{"formula": "Al1 Pt1 Ta1", "sg": "I4mm", "xc": "SOGGA", "formation energy [eV per atom]": -0.67}
{"formula": "Ba1 Bi2 O3 S3", "sg": "Cm", "xc": "HSE06", "formation energy [eV per atom]": -0.82}
{"formula": "CsOsF6", "sg": "R-3m", "xc": "PBEsol", "formation energy [eV per atom]": -2.19}
{"formula": "In3 P1 Te2", "sg": "I4/mmm", "xc": "PBEsol", "formation energy [eV per atom]": -0.17}
{"formula": "Ag2 B1", "sg": "Pnnm", "xc": "PBEsol", "remark": "doubtful: it relaxed to a cell whose proportions differ from the given one's by over 8%", "formation energy [eV per atom]": 0.76}
{"formula": "Ca1 Ga6 Ni1", "sg": "P4/mmm", "xc": "r²SCAN", "formation energy [eV per atom]": -0.40}
{"formula": "Hf4 S6 Se4 Zr1", "sg": "P3m1", "xc": "PET-MAD-S 1.6+D3(BJ) (machine-learned potential)", "formation energy [eV per atom]": -1.76}
{"formula": "Sc2 Se1", "sg": "P-3m1", "xc": "MACE-MPA-0 (machine-learned potential)", "formation energy [eV per atom]": -1.01}
{"formula": "YSeI", "sg": "Pmmn", "xc": "r2SCAN+D3(BJ)", "formation energy [eV per atom]": -2.10}
{"formula": "Al1 In1 O6 W1", "sg": "P-31c", "xc": "r2SCAN+D3(BJ)", "formation energy [eV per atom]": -2.47}
{"formula": "As1 Ba2 Bi1 Cd1", "sg": "Cmc2_1", "xc": "PBEsol", "formation energy [eV per atom]": -0.88}
{"formula": "Al4 As3 Sb1", "sg": "Amm2", "xc": "rSCAN", "remark": "doubtful: it includes the strain energy of another functional's geometry", "formation energy [eV per atom]": -0.51}
{"formula": "Br1 Ca1 Cl5 Li2 Mg1", "sg": "P1", "xc": "r2SCAN+D3(BJ)", "remark": "doubtful: it includes the strain energy of another functional's geometry", "formation energy [eV per atom]": -2.29}
{"formula": "Mg1 O4 Sn3", "sg": "I4mm", "xc": "rVV10", "formation energy [eV per atom]": -1.67}
{"formula": "Hg1 Li2 Se4 Si1", "sg": "I-42m", "xc": "PET-OMAD-S+D3(BJ) (machine-learned potential)", "formation energy [eV per atom]": -0.69}
{"formula": "Ba4 Ge1 Mn4 Sn3", "sg": "I4mm", "xc": "HSE06", "remark": "not the ground state; doubtful", "formation energy [eV per atom]": -0.52}